Simulation summary

compound, space group, theory, result
TiHf5CN5, #6, r2SCAN, a 5.528 Å; b-axis length 3.193 Å; c-axis length 7.783 Å
NiSc2Li, #123, r2SCAN, a 3.190 Å; c-axis length 7.405 Å; calculated density 3.428 g cm⁻³; mean nearest-neighbor separation 2.822 Å; avg. distance from Li to its 12 NNs 3.161 Å